DFT results

* η-UO3: DFT-r2SCAN formation energy -3.22 eV per atom [experiment: UO3 (orthorhombic): formation enthalpy = -3.171 eV/atom (298 K)]
* MgNb2N4 [P41212]: DFT-r2SCAN volume 12.3 Å³ per atom